BeGaAlO4 (Pnma)
functional: DFT (r2SCAN)
formation energy per atom: -2.76 eV per atom

TcTe7S4O27F (P1)
functional: r2SCAN+rVV10
formation energy per atom: -1.28 eV per atom